Computed values

Ge2MoN4 (P21/m)
functional: r2SCAN meta-GGA
largest atomic magnetic moment: 0.69 μB
spontaneous magnetization: 0.00 T
E(lowest non-FM order) − E(FM): -68 meV per magnetic atom

ScCrO2 (P2/c)
functional: r2SCAN meta-GGA
largest atomic magnetic moment: 2.98 μB
spontaneous magnetization: 0.00 T
E(lowest non-FM order) − E(FM): -299 meV per magnetic atom

MnF3 (C2/c)
functional: r2SCAN+U
largest atomic magnetic moment: 3.30 μB
spontaneous magnetization: 0.92 T
E(lowest non-FM order) − E(FM): 8 meV per magnetic atom
expt.: ordered moment 4 μB (monoclinic, for Mn, neutron diffraction)

Sc3ZrN (Pm-3m)
functional: r2SCAN meta-GGA
largest atomic magnetic moment: 1.26 μB
spontaneous magnetization: 0.00 T
spin polarization ratio at the Fermi energy (absolute value): 0.00 %
E(lowest non-FM order) − E(FM): -16 meV per magnetic atom